First-principles data

When an O atom (bonded to 2 In and 2 Ga; 2.88 Å from the defect) at interstitial H (charge -1; as a hydroxyl; nearest metals In at 2.6 Å, Zn at 2.6 Å, Ga at 2.7 Å, In at 2.7 Å and In at 2.7 Å) in am-InGaZnO4 is calculated with HSE06 on r2SCAN geometries (remark: such values missed their lab check; a learned potential made the glass; metals trap two of the electrons, and in HSE06 such forms are almost never as stable as charge +1), the electric quadrupole coupling constant C_Q of the O-17 nucleus is 2.12 MHz.